compound	case	functional	remark	result
hydroxylated monoclinic HfO2(001) with 7.6 bridging OH per nm²	ordered monolayer of the silanetriol C10H7F17O3Si (O-H* + R-Si(OH)3 → O-Si(OH)2R* + H2O, R = 1H,1H,2H,2H-perfluorodecyl)	optB88-vdW on rev-vdW-DF2 geometries	this kind of calculation missed its lab check; the silanes aren't cross-linked	molecular surface concentration (2.53 or 3.79, whichever has the lower energy per molecule) 3.79 molecules/nm²
adsorbate-free α-Al2O3(1-102)	ordered monolayer of the carboxylic acid C9H18O2 (R-COOH → RCOO* + H*, R = octyl, H* on a surface anion)	optB88-vdW on rev-vdW-DF2 geometries	this kind of calculation missed its lab check	molecular surface concentration (2.74 or 4.11, whichever has the lower energy per molecule) 4.11 molecules/nm²